Task: estimate the r2SCAN+rVV10 result for Cs8K8Pb15TcCl48 (P1).
Answer: volume 32.7 Å³/atom

Task: estimate the r2SCAN+rVV10 result for AgCuSnTe$_{3}$ (#9).
Answer: volume 30.4 Å³/atom

Q: What does DFT-r2SCAN give for dilute-limit Y incorporation in Ta$_{4}$CN (#12)?
A: The heat of solution of yttrium on the tantalum sublattice is 0.38 eV, the solution energy of Y on the Ta site at saturation is 1.59 eV and the volume change per Y atom substituting for Ta is 7.1 Å^3.

Q: What does DFT-r2SCAN give for the point defect Ni$_{i}$ in YAl$_{3}$N$_{4}$ (#8) (remark: with the framework broken)?
A: The E$_{b}$ of one added Ni atom is -1.75 eV.

Task: estimate the DFT-r2SCAN result for NbFe$_{3}$Ni$_{12}$ (#229).
Answer: theoretical density 8.97 g cm⁻³, ΔE vs. competing phases 35 meV/atom, cohesive energy of the solid 4.90 eV/atom and D(E$_{F}$) 0.62 per eV per atom

Q: What does DFT-r2SCAN give for Mg$_{2}$GaPN$_{4}$ (#31)?
A: The hydrogenic donor ionization energy E$_{D}$ is 69.6 meV, the effective donor Bohr radius a$_{D}$ is 11.9 angstrom and the static permittivity ε$_{s}$ in the screened Coulomb potential of a point charge is 8.6.

Task: estimate the r2SCAN+rVV10 result for ScZr$_{4}$Te$_{8}$ (#166).
Answer: elastic shear modulus 31 GPa and modulus of elasticity in tension 77 GPa

Task: estimate the DFT-r2SCAN result for the neutral point defect V$_{O}$ in Mg$_{2}$Zr$_{5}$O$_{12}$ (#1).
Answer: net moment change per monovacancy (ΔM$_{vac}$) 0.00 μB